First-principles data

Hf2SnSiO8 in I-42m
functional: DFT-r2SCAN
net magnetic moment μ: 0.00 μB/atom

TiWRe2 in Fm-3m
functional: DFT-PBEsol
net magnetic moment μ: 0.00 μB/atom

La24MnPdCu22Bi32 in I-4
functional: r2SCAN+rVV10
remark: the magnetic order is undecided
net magnetic moment μ: 0.06 μB/atom

Bi2O3 in R-3c
functional: DFT-r2SCAN
net magnetic moment μ: 0.00 μB/atom

MgV3O6 in P1
functional: r2SCAN+U
net magnetic moment μ: 0.50 μB/atom

Cs2Sc11In6 in R-3m
functional: r2SCAN+rVV10
remark: the magnetic order is undecided
net magnetic moment μ: 0.21 μB/atom

TlBiS2 in C2/m
functional: DFT-r2SCAN
net magnetic moment μ: 0.00 μB/atom

Tl3CuBr6 in P21/c
functional: r2SCAN+U+rVV10
net magnetic moment μ: 0.00 μB/atom